First-principles data

| Formula | System | Method | Remark | Result |
|---|---|---|---|---|
| reaction H2* + Cl* → HCl* + H* on Al-terminated θ-CuAl2(001) precovered with 9.6 Cl per nm² | 1.46 nm² surface supercell | r2SCAN+rVV10//rev-vdW-DF2 | the same calculation in rev-vdW-DF2 missed its lab check on clean surfaces' barriers; the layer has a lower arrangement that the search missed; the barrier may be too high, as the path starts above the reactants' lowest state; the surface itself rearranges; may include a further rebuilding of the surface | ΔE_TS relative to the clean surface (gas-phase reference for both) 0.43 eV |
| aqueous cleavage of the Si-C bond of Si(OH)3-CH2Cl (a cluster model of a low-k film, as made or after a plasma) by F⁻ | 3 added explicit waters, c(etchant) = 1 mol/L, along the associative path | ωB97M-V/SMD//B3LYP-D4 | this method missed its lab check; the change with temperature is unreliable | largest free energy barrier at 80 °C measured from the reactants or any preceding minimum 135.9 kJ mol⁻¹; log10 of the per-bond transition state theory rate in s⁻¹ at 80 °C in 1 M etchant -7.2 |
| pair of neutral Se and Rb atoms in vacuum | pair energy minus the sum of the isolated-atom energies, lowest state found | scalar-relativistic r2SCAN | not checked against measurements | pair potential V(r) at r = 0.7 Å 630.1 eV; pair potential V(r) at r = 0.8 Å 383.4 eV; pair potential V(r) at r = 0.9 Å 247.2 eV; pair potential V(r) at r = 1 Å 164.7 eV; pair potential V(r) at r = 1.1 Å 111.0 eV; pair potential V(r) at r = 1.2 Å 74.77 eV |
| the gas-phase ion-pair formation e⁻ + Rh(acac)(CO) → Rh(acac)⁻ + CO⁺ + e⁻ | acac: acetylacetonato | PBE0-D3(BJ)//ωB97X-D3(BJ) | not checked against measurements; a ground state's spin is unsure | E_th (thermochemical, 0 K) 15.74 eV |
| gas-phase dissociative ionization e⁻ + InH(NEtMe) → InH⁺ + NEtMe + 2 e⁻ | - | r2SCAN-D4//ωB97X-D3(BJ) | not checked against measurements | E_th (thermochemical, 0 K) 8.98 eV |
| reaction Sc(Me-amd)3* → Sc(Me-amd)2* + Me-amd* on Al/Sc-terminated Al3Sc(111) | Me-amd: N,N'-dimethylacetamidinate | harmonic transition-state theory on r2SCAN+rVV10//rev-vdW-DF2 | the same calculation in rev-vdW-DF2 missed its lab check on barriers | base-10 logarithm of the forward reaction rate constant in s⁻¹ at 200 °C 9.9; base-10 logarithm of the forward reaction rate constant in s⁻¹ at 300 °C 10.3; base-10 logarithm of the forward reaction rate constant in s⁻¹ at 400 °C 10.6; log10 of the reverse reaction rate per site in s⁻¹ at unit coverages and 300 °C 6.3; log10 of the fraction of gas-phase collisions with the surface that lead to reaction at 300 °C 0.0 |
| substitutional F at the O site in amorphous InGaZnO4 | where the host O had bonds of 1.91 Å to Ga and 2.14, 2.26 and 2.33 Å to In, Fermi level at the bottom of the conduction band, with respect to 1/2 F2 and 1/2 O2 | r²SCAN | a learned potential made the glass; not checked against measurements; one site in one model | ΔE_f (charge +1) -1.10 eV; ΔE_f (charge -1) 1.43 eV |
| reaction (CH3)2NNH2* → N(CH3)2* + NH2* on Ru(0001) precovered with 1.9 (EtCp) per nm² | 1.59 nm² surface supercell | harmonic transition-state theory on RPBE//rev-vdW-DF2 | any barrier to entering the layer is left out; may be too fast, as any rise to the separated fragments isn't counted | log10 of the reactive sticking probability at 300 °C, assuming no blocking by the layer -11.6 |
| SiBrCl(ads) → SiBr(ads) + Cl(ads) on C54-TiSi2(131) (Si/Ti termination, a < b < c) | - | optB88-vdW//rev-vdW-DF2 | not checked against measurements | surface reaction energy ΔE, each adsorbate in its own cell 0.11 eV |
| Si–Ge bond cleavage in Si(GeH3)(OH)2-GeH3 (a cluster model of SiGe) by OH⁻ in aqueous solution | 3 added explicit waters, c(etchant) = 1 mol/L, along the associative path | r2SCAN-D4/SMD//B3LYP-D4 | this method missed its lab check | relative Gibbs energy of the pre-reactive complex (25 °C, separated reactants as zero) -20.5 kJ mol⁻¹; Gibbs free energy of the first transition state (Si-O bond formation) relative to the separated reactants at 25 °C 31.5 kJ mol⁻¹; relative free energy ΔG of the adduct IM1 at 25 °C (separated reactants taken as zero) -0.3 kJ mol⁻¹; G(INT2) − G(separated reactants) at 25 °C (bond broken, new group on the center) -46.5 kJ mol⁻¹; free energy of the third activated complex (H transfer) relative to the sum of the individual reactant free energies at 25 °C -39.8 kJ mol⁻¹; Gibbs free energy change from the separated reactants to the product complex at 25 °C -108.6 kJ mol⁻¹ |
| an extra Zn atom in densified amorphous SiO2 | charge 0, mean over cells' lowest sites | PBEsol on r2SCAN geometries | not checked against measurements; the glass is a bond-switching model | solution energy with respect to elemental bulk Zn 1.66 eV; solution energy relative to a free zinc atom 0.08 eV |
| (0001) surface of AlN, three quarters of its topmost aluminum atoms capped by NH2 and the remainder by NH3, after exchanging 6.0 NH2 per square nanometer for bromine | reaction NH2(surface) + 1/2 Br2(g) → Br(surface) + 1/2 N2(g) + H2(g), surface unit cell of 1.00 nm² | rev-vdW-DF2//r2SCAN+rVV10 | not checked against measurements; a rebuilt layer, which a real surface needn't reach; the polar slab has an unscreened field | integral reaction energy at this coverage, averaged from zero coverage -0.21 eV |
| the intermediate in the aqueous cleavage of the Si-O bond of SiH2(OSiH3)-OSiH3 (a cluster model of hydrogen silsesquioxane) by acid hydrolysis with H3O⁺ | 3 further explicit waters, etchant at 1 mol/L, associative path; at this point: adduct | B3LYP-D4/C-PCM | - | d(Si–O) for the bond to the leaving group 1.961 Å |
| RhF* → Rh* + F* on B-precovered Rh(111) (23.8 B/nm²) | 1.01 nm² surface supercell | rev-vdW-DF2 | this method puts whole depositions too far uphill; the surface itself rearranges; a bond is so stretched that an adsorbate may be little more than its pieces; the layer rearranges into a lower form than its reference; an adsorbed state may be short-lived; the layer has a lower arrangement that the search missed | surface reaction energy ΔE, each adsorbate in its own cell -1.42 eV |
| HfF4(100) | reaction Hf* + 4 F* + H(Me2amd)(g) → Hf vacancy + HfF3(Me2amd)(g) + HF(g) (Me2amd = N,N'-dimethylacetamidinate) at a top Hf atom (originally bonded to 6 F), 1.52 nm² cell | ωB97M-V//r2SCAN+rVV10 | r2SCAN+rVV10 missed its lab check on which materials etch | ΔE_overall per atom removed 3.83 eV |
| atomic O adsorbed on β-Si3N4(0001) with 6.0 Si-H and 6.0 NH per nm² | coverage 0.67 per nm², reacted: OH (with H from the surface, on Si) | RPBE-D3//r2SCAN+rVV10 | not checked against measurements; other products may be lower | E_ads for reactive adsorption from the gas phase (negative if exothermic) -6.27 eV |
| *CH2CH + *O → *CH2C + *OH on Mo(111) | - | harmonic transition-state theory on r2SCAN+rVV10//rev-vdW-DF2 | the same calculation in rev-vdW-DF2 missed its lab check on barriers | common logarithm of the rate constant of the forward reaction in s⁻¹ per site, at 200 °C and unit coverages 4.6; common logarithm of the rate constant of the forward reaction in s⁻¹ per site, at 300 °C and unit coverages 6.1; common logarithm of the rate constant of the forward reaction in s⁻¹ per site, at 400 °C and unit coverages 7.2; log10 of the reverse reaction rate per site in s⁻¹ at unit coverages and 300 °C 7.0 |
| bismuth cluster (n = 5) on a graphene support | energetically best mounded or standing shape | r2SCAN+rVV10 | - | shortest Bi-Bi distance in the cluster 2.96 Å; nearest-neighbor distance to a surface C atom 3.51 Å; sum of the Bader charges of the cluster atoms 0.07 e; Hirshfeld net spin population N↑ − N↓ of the cluster 0.9 Bohr magnetons; cluster adhesion energy referenced to the unrelaxed gas-phase cluster in its supported shape (positive means bound) 0.63 eV |
| regular Hf–O bond near the interface between amorphous InGaZn4O7 and amorphous HfO2 on top of it | 1.7 Å into the amorphous HfO2 from interface 2, total charge 0, reaction: among the atoms of Hf-O + HF, a step that breaks In-F, Zn-F, Hf-O, Hf-O and O-H and forms Zn-O, O-H, Hf-F and Hf-F | RPBE | one path at one site in one model; a more direct path may be much lower; may include a change elsewhere in the stack; not checked against measurements | E_TS − E_IS 1.79 eV; activation energy for the reverse reaction, E_a,r 0.68 eV |
| F_O in amorphous In-Ga oxide (In:Ga = 1:5) | defect charge +1, fluoride anion with Ga–F bonds of 1.91 Å and 1.97 Å | r²SCAN | a learned potential made the glass | highest harmonic LVM wavenumber of the defect in a rigid host 428 cm^-1; AIM charge q(F) of that atom -0.78 e |
| polar orthorhombic (Pca21) Hf0.5Zr0.5O2 with Ce on 6.25% of the cation sites | film orientation (001), biaxial strain -2%, alloy model: one Hf15Zr15Ce2O64 SQS, domain state: single, tensor axes: 1 = long axis, 3 = P direction from the fluorite reference | LDA | not checked against measurements | second-order elastic constant C11 457 GPa; second-order elastic constant C22 406 GPa; second-order elastic constant C33 421 GPa; second-order elastic constant C23 159 GPa; second-order elastic constant C13 159 GPa; second-order elastic constant C12 212 GPa |
| amorphous HfO2 with 6.7 OH/nm² | reaction O-H* + GeH4 → O-GeH3* + H2, 1.19 nm² surface unit cell | r2SCAN+rVV10 | one patch of a glass that a learned potential made | product-state length of the newly formed Ge–O bond 1.82 Å |
| 2H-WSe2 (P63/mmc) with Nb on 4.17% of the W sites (6.7×10²⁰ cm⁻³) | bulk layered crystal, periodic array of neutral dopants, at the undoped r2SCAN+rVV10 lattice | r2SCAN+rVV10 | not checked against measurements; rough, as the carriers share unlike valleys | mean stress-free linear lattice strain -0.006 %; fractional change in the c lattice constant if the supercell were relaxed -0.605 %; eigenstrain perpendicular to the c axis 0.293 %; dopant-induced linear strain normalized to dopant density -0.09 Å^3; calculated strain-induced band-gap shift (dopant lattice strain only) -0.032 eV |
| OH/H-terminated Si(100)-(2×1) (one of each per dimer, all OH on the same side of the dimer row) | surface Si atom (bonded to H and 2 Si, and to C of the adsorbate; 1.4 Å below the adsorbate-free surface's top heavy atom) beside reacted EtCOOH (inserted into a surface Si-Si bond), surface concentration Γ = 0.85 nm⁻² | PBEsol ΔSCF on r2SCAN+rVV10 geometries | other products may be lower | E_B(Si 2p3/2) (adsorbate-free surface E_vac = 0, calibrated to one experimental line) 104.11 eV; Si 2p3/2 binding energy shift relative to the substrate peak 0.40 eV |